Calculated properties

a-InGaO (In:Ga = 1:5), O atom (bonded to 1 In and 2 Ga; 3.31 Å from the defect) at an O vacancy with two H 3.9 and 4.1 Å away (charge 0; as two H on metals; the missing O was bonded to 3 Ga; the metals nearest to the vacant site are Ga at 2.1 Å, Ga at 2.1 Å, Ga at 2.8 Å, Ga at 2.9 Å and Ga at 2.9 Å) | HSE06 on r²SCAN geometries (remark: such values missed their lab check; a learned potential made the glass; includes a lasting rearrangement of the glass) | ¹⁷O quadrupole coupling C_Q (eQV_zz/h) 5.42 MHz
pristine GaN(10-10), ordered monolayer of the carboxylic acid C13H23F3O2 (R-COOH → RCOO* + H*, R = 12,12,12-trifluorododecyl, H* on a surface anion), 4.06 molecules per nm², 2 per cell | r²SCAN+rVV10 on rev-vdW-DF2 geometries (remark: not checked against measurements) | monolayer formation energy per molecule from the uncoated substrate and the vapor (negative values favorable) -4.31 eV
monoclinic Al3YN4 (Cm, no. 8), substitutional gold impurity at the yttrium site (Au_Y), an ordered alloy | G0W0@r²SCAN + r²SCAN relaxation energies (remark: spin-orbit coupling matters here, and is left out; less sure for a partly filled d or f shell; the host's gap may be too narrow; not converged with the cell's size; not checked against measurements) | (-2/-1) charge transition level above the VBM 2.46 eV
C adlayer on the Ir(100) surface, 1.19 nm² cell | optB88-vdW//rev-vdW-DF2 (remark: the surface itself rearranges; lies above a mixture of thinner and denser layers in rev-vdW-DF2) | average formation energy per adsorbate at a coverage of 8.4 nm⁻², relative to gas-phase CH4 and H2 1.45 eV | average formation energy per adsorbate at a coverage of 11.8 nm⁻², relative to gas-phase CH4 and H2 1.78 eV
rutile (TiO2), substitutional iron impurity at the titanium site (Fe_Ti), charge -1, spin 5/2, about D2h symmetry | PBEsol on HSE06 geometries | total iron spin population 3.95 electrons | total oxygen spin population 0.82 electrons | total titanium spin population 0.24 electrons
cubic In2O3, substitutional calcium impurity at the indium site (Ca_In), C2-symmetric In site, charge +1, no free-carrier scattering, 1e20 defects/cm³ | HSE06 (partly with r²SCAN force constants) + T-matrix and Boltzmann transport (remark: the same calculation in r2SCAN missed its lab check on dopants that give free carriers; the defect's scattering is probably a little low) | lattice contribution to thermal conductivity at 300 K including boundary scattering with Lb = 20 nm 3.39 W/m·K | lattice contribution to thermal conductivity at 300 K including boundary scattering with Lb = 100 nm 5.40 W/m·K | lattice contribution to thermal conductivity at 300 K including boundary scattering with Lb = 1000 nm 8.85 W/m·K
tetragonal Ta4N3 (I4/mmm, no. 139), substitutional platinum impurity at the tantalum site (Pt_Ta), vacancy-ordered rock-salt structure, the lowest of the inequivalent sites | RPBE on r²SCAN geometries (remark: not checked against measurements) | solution energy of Pt relative to bulk Pt and bulk Ta 1.99 eV
In2O3 (space group Ia-3) with 6.25% of the In atoms replaced by Se (1.9×10²¹ cm⁻³), periodic array of neutral dopants, site beside 6 O, at the undoped r2SCAN lattice, site symmetry 1, no spin-orbit coupling | HSE06 on r²SCAN geometries (remark: this method missed its lab check; another form is close in energy, and other methods may prefer it) | EF relative to the VB edge 4.185 eV | increase in the optical gap ΔEg,opt 1.624 eV | electron optical mass 0.478 mₑ | unscreened plasma frequency 2.35 eV
4H-SiC (P63mc), C on Si's site next to N on C's site, 4H polytype, charge 0, Cs symmetry | r2SCAN meta-GGA | average distance between the defect C atom and 3 neighboring C atoms 1.575 angstrom | average N–Si bond length over 3 bonds to the defect N 1.771 angstrom | net spin magnetic moment 1 Bohr magnetons
InGaAs2, recoiling Ga atom, CuAu-ordered zinc blende structure, bonded to 4 As, 144-atom cell at 0 K, kicked along [0.79 -1 -0.08], 30° from pointing at a bonded neighbour, on a line that passes 0.6 Å from the Ga atom 4.1 Å ahead, one trajectory after a recoil of 13.1 eV | r²SCAN molecular dynamics | final number of arsenic vacancies (V_As) 0.00 | final number of gallium vacancies (V_Ga) 1 | final number of indium vacancies (V_In) 0.00 | total number of atoms left in interstitial, off-lattice or antisite positions 1 | number of atoms that replaced another atom of the same element 0.00 | final PKA displacement 4.9 angstrom
interstitial O near the interface of SiO2 on Si0.5Ge0.5(001) strained to Si, 3.7 Å into the amorphous SiO2 from interface 2, bonded to 1 O + 1 Si at charge 0, bonded to 2 Si at charge -2 | HSE06 hybrid DFT (remark: one site in one model; one charge is only metastable; its depth differs with its charge; this method missed its lab check; includes rebonding) | ΔQ = (Σ mi ΔR_i²)^½ between charge states 0 and -1 15.3 amu^½ Å
(0001)-oriented β-Si3N4 with 6.0 NH2 and 6.0 NH surface species per nm², band of the antisymmetric N-H stretch of weakly hydrogen-bonded NH2 bonded to Si (one mode per cell) at the reacting site after the step N-H* + Ru(EtCp)(dmpd) → N-Ru(EtCp)* + Hdmpd (dmpd = 2,4-dimethylpentadienyl), 1.5 nm² cell | rev-vdW-DF2 (remark: the product may have lower forms) | average length of the stretching bonds 1.019 angstrom
6-cation-layer CeO2(111) slab (fluorite, Fm-3m) in vacuum, 1×2 cell, bare, doped with 2 La for Ce and 1 O vacancy per 102 Å² cell, dopants in the outermost cation layer | r²SCAN+rVV10 (remark: this method missed its lab check) | dopant segregation energy (mid-film reference, negative when segregation is favored) -0.555 eV per La
an N dangling bond (backed by two Ga and one Al) near the interface of SiO2 on the polar faces of Al0.25Ga0.75N, 0.8 Å into the Al0.25Ga0.75N from interface 2, the N face, (000-1), of Al0.25Ga0.75N against SiO2, total charge 0, reaction: N-H → bare N + H on a nearby anion | r²SCAN + harmonic transition-state theory (remark: one path at one site in one model; only H's modes are counted, with one too many at the saddle; no tunnelling; not checked against measurements) | factor by which the forward reaction is faster with hydrogen than with deuterium at 125 °C 2.8 | factor by which the forward reaction is faster with hydrogen than with deuterium at 400 °C 1.7 | factor by which the reverse reaction is faster with hydrogen than with deuterium at 125 °C 2.7 | factor by which the reverse reaction is faster with hydrogen than with deuterium at 400 °C 1.7
rupture of the Sc-N linkage in the ScCl2(H2O)-NHSc(OH)2(H2O) cluster (a model of ScN) by H2O2 with its O-O bond intact, in water, 3 further explicit waters, etchant at 1 mol/L, a path on which the metal first binds the new group | r²SCAN-D4/SMD//B3LYP-D4 (remark: this method missed its lab check; includes the metal's uptake of water; the metal may hold too few waters; forms with a further bridge, which can be much lower, were left out) | ΔG of the reactant complex vs. separated reactants (25 °C) -83.9 kJ mol⁻¹ | Gibbs energy of activation Δ‡G for TS1 measured from the isolated reactants (formation of the Sc-O bond, 25 °C) -69.7 kJ mol⁻¹ | ΔG for forming the first intermediate, with the bond unbroken and a new non-water ligand on the metal, from the separate reactants at 25 °C -99.5 kJ mol⁻¹ | Gibbs energy of the 2nd intermediate with respect to the infinitely separated reactants at 25 °C (bond retained, new group other than water coordinated to the metal) -110.0 kJ mol⁻¹ | Gibbs free energy of the product complex relative to the separated reactants at 25 °C -184.5 kJ mol⁻¹
diamond (C), nitrogen-germanium pair (N_C–Ge_C), charge 0, spin 1/2, about Cs symmetry, nucleus: N with 2 C at 1.43 Å and 1 Ge at 1.73 Å, part of the defect, 2.02 Å from the atom with the most spin | r²SCAN on HSE06 geometries | e²Qq/h (¹⁴N) -4.18 MHz | atomic spin population (Voronoi partitioning) 0.177 electrons
otherwise clean Ge(001)-2×1, strained by −1.5% in its plane, reaction GeH3* → GeH2* + H* (decomposition of an adsorbed fragment; the group's H moves to a surface Ge atom that is three or more bonds from its site) at the two atoms of one dimer (Ge-GeH3 and Ge-H), 2.48 nm² cell | r²SCAN+rVV10 | H–Ge distance for the bond formed in the reaction, in the product 1.55 angstrom
the gas-phase dissociative ionization e⁻ + Hf(NMe2)3(NSi2H6) → Hf(NMe2)3⁺ + NSi2H6 + 2 e⁻ | r²SCAN-D4//ωB97X-D3(BJ) (remark: not checked against measurements) | thermochemical onset at 0 K 10.12 eV
third saddle point along the neutral hydrolysis path of the Si-O bond of Si(OH)2F-OSiH3 (cluster model for SiO2) in water, 4 further explicit waters, in pure water, associative path; at this point: H transfer | B3LYP-D4/C-PCM | Si(central)–O(leaving) bond length 1.866 angstrom | absolute value of the imaginary frequency 416 1/cm
V at the Σ5 (210)[001] symmetric tilt grain boundary in bcc Mo, one solute atom per 0.89 nm² | RPBE (remark: the same calculation in r2SCAN missed its lab check) | ΔE_seg for the most stable segregation site, bulk Mo substitutional reference (negative = attractive) 0.01 eV
a-InZnO (In:Zn = 5:1), O atom (bonded to 2 In and 2 Zn; 3.39 Å from the defect) at interstitial H (charge +1; as a hydroxyl; nearest metals In at 2.4 Å, In at 2.6 Å, Zn at 2.8 Å, In at 2.8 Å and In at 2.8 Å) | r2SCAN meta-GGA (remark: such values missed their lab check; a learned potential made the glass) | ¹⁷O quadrupole coupling C_Q (eQV_zz/h) 2.19 MHz | electric-field-gradient (EFG) asymmetry η 0.80
interstitial hydrogen close to the interface of o-Hf0.5Zr0.5O2(100) with amorphous Al2O3, 6.5 Å into the orthorhombic Hf0.5Zr0.5O2 from interface 1, bonded to 1 O at charge +1, bonded to 1 Hf + 1 Zr at charge -1 | r2SCAN meta-GGA (remark: one site in one model; the H stays a proton, with its electrons on the stack's own atoms; its depth differs with its charge; the same calculation in HSE06 missed its lab check) | effective electron correlation energy, U_eff, of the defect in charge state 0 -2.53 eV
SiO2 with an underlying Si3N4 layer, N atom (bonded to 2 Si at 1.73 to 1.76 Å and 1 P at 1.76 Å; bonded to the added P; 1.9 Å into the amorphous Si3N4 from the interface) at a Si dangling bond (backed by three N) with P in place of the Si (charge 0; 2.1 Å into the amorphous Si3N4 from the interface) in a stack | HSE06 ΔSCF (remark: atoms' shifts narrowly missed their lab check; one small model of the interface) | ΔBE(N 1s) vs. the interior mean of defect-free amorphous Si3N4 0.45 eV
the Si vacancy on Si-terminated C11b WSi2(101), ideal cut, lowest-energy termination | RPBE (remark: the same calculation in r2SCAN missed its lab check on pure metals' adatoms; this ideal face wouldn't be stable in equilibrium; may not be converged with the cell's size) | ΔEf + ΔEm for diffusive transport along [010], stoichiometric crystal at 300 °C 2.99 eV | diffusion activation energy Q = E_f + Em across [010], stoichiometric crystal at 300 °C 3.32 eV
GaAlAs2 (P-4m2) doped with silicon to 6.8×10²⁰ cm⁻³ (6.25% of the aluminum sites), ordered alloy, periodic array of neutral dopants, at the undoped r2SCAN lattice, no spin-orbit coupling | LAK on r²SCAN geometries (remark: not checked against measurements) | VBM energy of the doped crystal relative to the pristine VBM, after alignment at the host cores -0.041 eV | retained spectral weight at the valence band maximum (VBM) 99 % | percentage contribution of silicon to the valence band maximum (VBM) 0.4 % | ΔEC on doping (host-core aligned) -0.065 eV | spectral weight PKm(k) of the conduction band edge state 95 % | Si share of the CB edge 1.5 %
AlN(10-10) passivated with one NH2 group on every outermost Al and one H atom on every outermost N, band of the wag of NH2 bonded to Al (mixed with the rock of NH2 bonded to Al; the higher in wavenumber of 2 such; 3 modes per cell) at the reacting site after the step N-H* + MoO2Cl2 → N-MoO2Cl* + HCl, 0.9 nm² cell | rev-vdW-DF2 (remark: not checked against measurements; the product may have lower forms) | infrared intensity per cell for polarization perpendicular to the surface 8.3 km/mol
a-InZnO (In:Zn = 1:2), O atom (bonded to 2 In and 2 Zn; 3.25 Å from the defect) at an O vacancy (charge 0; the missing O was bonded to 2 In and 2 Zn; nearest metals Zn at 1.5 Å, Zn at 1.6 Å, In at 2.3 Å, In at 2.6 Å and Zn at 2.9 Å) | LAK on r²SCAN geometries (remark: such values missed their lab check; a learned potential made the glass) | ¹⁷O quadrupole coupling C_Q (eQV_zz/h) -2.37 MHz
first transition state for H3PO4-assisted hydrolysis of the Si–N bond in Si(OH)3-NHSi(CH3)3 (SiCN cluster model) in aqueous solution, 3 further explicit waters, etchant at 1 mol/L, associative path; at this point: Si-O forms | ωB97M-V/SMD//B3LYP-D4 | Si-N Wiberg bond order (bond to the leaving group) 0.52 | charge of the central Si in Knizia's intrinsic atomic orbital scheme 1.86 e | intrinsic atomic orbital (IAO) charge of the departing nitrogen -0.92 e | bond order (Wiberg) of the nascent Si–O bond 0.23
Be (P63/mmc), in tension along [2-1-10], other stresses relaxed | r2SCAN meta-GGA | strain energy at 1% tensile strain 0.8 meV per atom | strain energy at 2.5% tensile strain 4.6 meV per atom | strain energy at 5% tensile strain 17.1 meV per atom | strain energy at 7.5% tensile strain 35.5 meV per atom | strain energy at 10% tensile strain 58.2 meV per atom | strain energy at 12.5% tensile strain 83.2 meV per atom
8-formula-unit perovskite CaTiO3 supercell with 2 K for Ca and 2 Nb for Ti, one quasi-random cell, stress-free, space group Cc | DFT (PBEsol) (remark: not checked against measurements) | ω_max(Γ) (optical modes, 40-atom cell, no LO-TO splitting) 849 1/cm
rutile TiO2 with 1 Ti replaced by In and 1 by P in a supercell of 16 formula units, lowest arrangement found, stress-free, space group Cm, the ideal rutile cell's axes a ≤ b | r²SCAN+rVV10 (remark: not checked against measurements; undoped rutile TiO2 comes out much too soft; includes local shifts around the defects) | average polar shift of Ti in the a direction 0.025 angstrom | avg. Ti polar shift ∥ b 0.025 angstrom | c component of the average Ti polar displacement 0.012 angstrom
the reaction RhF* → Rh* + F* on Rh(111) precovered with 11.9 Zn per nm², 1.01 nm² cell | harmonic transition-state theory on r²SCAN+rVV10//rev-vdW-DF2 (remark: the same calculation in rev-vdW-DF2 missed its lab check on clean surfaces' barriers; the surface itself rearranges; the layer rearranges into a higher form than its reference, and a lower one may exist; the slab's lower magnetic state isn't used) | log₁₀(k_−1/s⁻¹), reverse step, per site with θ = 1 for each reacting adsorbate, T = 300 °C 12.1